Simulation summary

free-standing (110) slab of tetragonal (P42/nmc) Hf$_{0.5}$Zr$_{0.5}$O$_2$ with 6 cation layers, indexed with a = 3.6 Å, b = 3.6 Å, c = 5.2 Å, alternating Hf/Zr layers, coverage of 2 HF per 26 Å² surface cell on each side / r²SCAN on r²SCAN+rVV10 geometries (remark: not checked against measurements; it may have no barrier to the lower form; sensitive to the arrangement of H; only metastable) / magnitude of the difference between its faces' vacuum levels 0.00 eV
a free-standing (100) film of 6 cation layers cut from monoclinic (P21/c) ZrO2, with 1 HCl taken up on each face per 28 Å² cell / r²SCAN+rVV10 (remark: not checked against measurements; sensitive to the arrangement of H) / magnitude of the difference between its faces' vacuum levels 0.00 eV / change in ionisation energy from the bare film (from the bulk band edge, mean of both faces) 0.91 eV
a free-standing (100) film of 2 cation layers cut from polar orthorhombic (Pca21) HfO2, polar axis c, with 2 H2O taken up on each face per 25 Å² cell / r²SCAN on r²SCAN+rVV10 geometries (remark: not checked against measurements; sensitive to the arrangement of H) / magnitude of the difference between its faces' vacuum levels 0.00 eV